Simulation summary

RPBE//rev-vdW-DF2 gives the splitting of surface-bound SiH3OCH(CH2N(CH3)2)(CH3) into surface-bound SiH2OCH(CH2N(CH3)2)(CH3) and one H adatom on the NiSi2(111) slab terminated by silicon (remark: it probably has a faster way to split; the reactant is unbound in this method, so this means little) an activation energy from the adsorbed reactant of 0.90 eV.
r2SCAN ΔSCF on r2SCAN+rVV10 geometries predicts that a C atom (bonded to 3 F and C; one of 2 alike) of intact adsorbed hexafluoroacetylacetone (enol) on clean (-111) face of ZrO2 in the monoclinic phase (adsorbate coverage of 0.75 per nm²) (remark: not checked against measurements; at best metastable, as a reacted form is lower) has a C 1s binding energy shift relative to gas-phase Hhfac (C bonded to 3 F and C, at 1.34, 1.34, 1.34 and 1.52 Å from its heavy neighbors) of -1.83 eV, an initial-state part of the C 1s shift (relative to C bonded to 3 F and C in gaseous Hhfac, 1.34, 1.34, 1.34 and 1.52 Å from its heavy neighbours) of -0.65 eV and a final-state (screening) part of the C 1s shift (relative to C bonded to 3 F and C in gaseous Hhfac, 1.34, 1.34, 1.34 and 1.52 Å from its heavy neighbours) of -1.18 eV.
DFT-PBEsol predicts that a single Rh adatom at an A-type step on Rh(111) with Sb in every other edge site (remark: the same calculation in r2SCAN+rVV10 missed its lab check on metal adatoms; the added element's arrangement is assumed; one such structure, met by chance) has an E_ads relative to the isolated atom, incorporated or surface-restructured configuration of -6.832 eV.
DFT-r2SCAN gives a Zn atom (neighbours O at 1.87 and 1.89 Å; nearest metal Zn at 2.64 Å; 1.74 Å from the defect) with the most spin in its sphere at an O vacancy (charge +1; the missing O was bonded to 4 Zn; nearest metals Zn at 1.7 Å, Zn at 1.9 Å, Zn at 2.1 Å, Zn at 2.5 Å and Zn at 3.4 Å) in a-Ga-Zn-O (cation ratio Ga:Zn = 1:5) (remark: a learned potential made the glass; this form is never the stable one in HSE06) a s contribution to the local spin moment in the PAW sphere of 0.046 electrons, an atomic p spin population (PAW sphere) of 0.059 electrons and a d contribution to the atomic spin moment inside the PAW sphere of 0.017 electrons.
rev-vdW-DF2//r2SCAN+rVV10 gives the reaction HF(g) → HF(surface, split or whole) on H-terminated Si(100)-(2×1), one H per dimer atom, with 3.4 HF per nm² adsorbed (surface area of 1.18 nm² per cell) (remark: r2SCAN+rVV10 missed its lab check on metals; a rebuilt layer, which a real surface needn't reach) an average reaction energy from zero to this coverage of -1.24 eV and a mean reaction energy between 2.5 nm⁻² and this coverage of -1.27 eV.
DFT-r2SCAN gives the polar Pca2₁ phase of Hf0.5Zr0.5O2 with 9.38 cat.% Ti (zero stress, one Zr15Hf14Ti3O64 SQS supercell, coherent switching path through the t-phase) (remark: the same calculation in r2SCAN+rVV10 missed its lab check; real films switch at far lower fields) an Ec (intrinsic, max. path slope, forward) of 8.9 MV/cm and an Ec (intrinsic, max. path slope, backward) of 13.3 MV/cm.
r2SCAN+rVV10 predicts that a 5-atom Au cluster on TiN(111), with a full layer of NH in the places of the next N (unreacted with the surface) (remark: this method missed its lab check; a larger cell may hold a lower, longer shape; an idealized termination) has an energy of the heaped or upright form less the flat-lying form of 0.81 eV.
optB88-vdW//rev-vdW-DF2 predicts that the reaction Ti(N(CH3)2)2Cl2* + AlI2* → Ti(N(CH3)2)2Cl* + AlClI2* on Al-terminated γ-TiAl(110) (remark: this method puts whole depositions too far uphill) has a ΔE_rxn (species adsorbed separately) of 0.17 eV.
HSE06 (relaxed in HSE06) gives oxygen vacancy (V_O) in amorphous indium zinc oxide with In:Zn = 1:2 (number of atoms: 156, sample index: 7) (remark: a learned potential made the glass; not checked against measurements) a long-range migration enthalpy Em from the ground-state site, q = +2 of 1.21 eV.
HSE06-D3(BJ)//r2SCAN+rVV10 gives the reaction [C2H2N3]* + MoCl5 → Cl* + [C2H2N3]MoCl4 at a full inhibitor layer of 1,2,4-triazole (bound by triazole + OH* → C2H2N3* + H2O; 3.4 per nm²) on a-SiO2 with a surface OH coverage of 4.1 per nm² (A = 1.45 nm² per cell) (remark: not checked against measurements; one patch of a glass that a learned potential made; the slab has a lower form) an apparent activation energy relative to the separated reactants of -0.27 eV, a transition-state energy relative to the adsorbed state of 1.26 eV, a ΔE_rxn (separated reactants → adsorbed products) of -0.62 eV and a reaction energy from the separated reactants to the separated products of 0.24 eV.
LAK on r2SCAN geometries predicts that a Zn atom (bonded to 4 O; 3.45 Å from the defect) at interstitial H (charge -1; as a hydroxyl; nearest metals Ga at 2.4 Å, In at 2.5 Å, In at 2.6 Å, In at 2.8 Å and Ga at 3.0 Å) in reduced-density amorphous InGaZnO4 (ρ = 4.75 g cm⁻³) (remark: such values missed their lab check; a learned potential made the glass; it may ionize in a larger cell; metals trap two of the electrons, and in HSE06 such forms are almost never as stable as charge +1) has a ⁶⁷Zn quadrupole coupling C_Q (eQV_zz/h) of 19.8 MHz.
RPBE ΔSCF on r2SCAN+rVV10 geometries gives a surface W atom (bonded to 14 W; 2.2 Å below the surface's top heavy atom; one of 16 alike) of pristine W(110) (remark: its lab check passed, but had no case like this) a W 4f7/2 BE (vs. EF, one-point calibration to experiment) of 31.40 eV and a W 4f7/2 binding energy shift relative to the substrate peak of 0.01 eV.
r2SCAN+rVV10 gives polar Pca2₁ HfO2 containing Y on 6.25% of cation sites together with compensating O-site vacancies on 1.56% of O sites (one Hf30Y2O63 quasi-random supercell as a single-domain (001) film, equibiaxial strain of 0%, Voigt axes set with 1 on the long axis and 3 on the polarization vector counted from the fluorite structure) (remark: not checked against measurements) an elastic stiffness constant C44 of 92 GPa, an elastic stiffness constant C55 of 87 GPa and an elastic stiffness constant C66 of 125 GPa.
ωB97M-V//ωB97X-D3(BJ) gives gaseous La(NH2)2 (name: diamidolanthanum) a weight of La-centered 6s orbitals in the vertical-ionization hole orbital of 70 %, a weight of La-centered 5d orbitals in the vertical-ionization hole orbital of 18 %, a residual weight of the vertically ionized orbital after projecting out the occupied free-atom shells of 11 % and an RMS radius of the vertically ionized orbital of 2.4 Å.
LAK on r2SCAN geometries gives an H atom (of a hydroxyl; nearest O at 0.967 and 2.56 Å; its O has In at 2.17 Å (which has 6 O), In at 2.25 Å (6 O), In at 2.29 Å (6 O)) at interstitial H (charge +1; as a hydroxyl; nearest metals In at 2.7 Å, In at 2.7 Å, In at 2.8 Å, In at 3.2 Å and Ga at 3.4 Å) in amorphous indium gallium zinc oxide with an atomic ratio of In:Ga:Zn = 2:1:1 (remark: such values missed their lab check, which had only other elements; a learned potential made the glass) an electric quadrupole coupling constant C_Q of the ²H nucleus of 0.300 MHz and a quadrupolar asymmetry parameter ηQ of 0.02.
r2SCAN+rVV10 predicts that a surface Ta atom (bonded to 5 N, and to F of the adsorbate; 0.5 Å below the adsorbate-free surface's top heavy atom; one of 4 alike) beside reacted SF6 (split into F2S (on Ta) and 4 × F (on Ta)) on TaN(100) (cubic, clean, distorted) (adsorbate coverage of 0.65 per nm²) (remark: the thin slab distorts; the surface is metastable, as it has a lower form; other products may be lower) has a minimum bond distance r_min(Ta–N) of 2.17 Å, a d_max(Ta–N) of 2.31 Å and a Ta–F bond length to the adsorbate of 1.90 Å.
transition-state theory on HSE06-D3(BJ)//r2SCAN+rVV10 gives the reaction N-H* + PH2(tBu) → N-PH2* + isobutane (PH2(tBu) = (tert-butyl)phosphine) on amorphous Si3N4 with 4.3 NH2 and 4.3 NH per 100 Å² of surface (10 Pa gas pressure, 1.16 nm² cell) (remark: r2SCAN+rVV10 missed its lab check on sticking probabilities; its edge-sharing tetrahedra may be unusually reactive; one patch of a glass that a learned potential made; the slab has a lower form; with estimated vibrations) a log10 of the net rate per site in s⁻¹ at 150 °C, ignoring competing reactions of -27.1, a log10 of the net rate per site in s⁻¹ at 250 °C, ignoring competing reactions of -22.0, a log10 of the net rate per site in s⁻¹ at 350 °C, ignoring competing reactions of -18.6 and a log10 of the net rate per site in s⁻¹ at 450 °C, ignoring competing reactions of -16.1.
DFT-r2SCAN predicts that C at the coincidence interface of Cu(111) with C-terminated 3C-SiC(-1-1-1) (1 solute per 0.72 nm², 13:9 surface unit cell match, twist angle 13.9°, SiC strain -1.4% and -1.4%) (remark: not checked against measurements; an idealized interface, with no sites tried inside the SiC) has an E_seg at the most stable segregation site, relative to an interstitial site in bulk Cu (negative if bound) of -0.18 eV.
DFT-r2SCAN predicts that Co substituting for Al at the (101)[010] symmetric tilt grain boundary in θ-CuAl2 (1.08 solute atoms per nm²) (remark: not checked against measurements; a lower structure of the clean boundary exists) has a segregation energy from the same sort of site in bulk CuAl2 (negative if bound) at the most stable site of -0.75 eV.
optB88-vdW//rev-vdW-DF2 gives the reaction CH3CNHCH3* → CH3CNHCH2* + H* on Ru(0001) (remark: the same calculation in rev-vdW-DF2 missed its lab check) an activation energy from the adsorbed reactant of 0.88 eV.
r2SCAN+rVV10 predicts that O2 adsorbed on bare Cu(100) (coverage 0.99 per nm², intact) has a Bader net charge on the adsorbed molecule or its fragments of -1.16 e, a Δφ upon adsorption of 0.38 eV and a size of the Hirshfeld-partitioned spin moment on the adsorbed species of 0.00 Bohr magnetons.
DFT-r2SCAN gives Al [Fm-3m] (in compression along [110], other stresses relaxed) (remark: past the peak, where the crystal may have given way; past the first instability in r2SCAN) an interatomic distance of the Al-Al neighbours stretched most by the load at 25.5% strain in compression of 3.850 Å.
DFT-HSE06 gives an arsenic–gallium divacancy (v(As)–v(Ga)) in ZB AsGa (lowest-energy configuration for each charge state) a (0/-2) charge transition level above the VBM at -1.5% hydrostatic volume change of 0.687 eV, a (0/-2) charge transition level above the VBM at +1.5% hydrostatic volume change of 0.860 eV, a thermodynamic transition level 0/-2 above the valence band edge for -2% biaxial strain on (001), in the most stable defect orientation of 0.489 eV, a thermodynamic transition level 0/-2 above the valence band edge for +2% biaxial strain on (001), in the most stable defect orientation of 0.734 eV, a Fermi level above EV at which the stable charge state changes between 0 and -2, for the lowest-energy defect orientation at -1% strain under uniaxial stress along [110] of 0.647 eV and a Fermi level above EV at which the stable charge state changes between 0 and -2, for the lowest-energy defect orientation at +1% strain under uniaxial stress along [110] of 0.770 eV.
ωB97X-D3(BJ) predicts that the gas-phase abstraction Cu(iPr-amd) + CH3 → Cu(CH3CH(CH3)NC(CH2)NCH(CH3)CH3) + CH4 (iPr-amd: N,N'-diisopropylacetamidinate) has an entropy of reaction at 298 K and 1 bar of -14.4 J/(mol K) and a ΔZPE of reaction of 3.5 kJ mol⁻¹.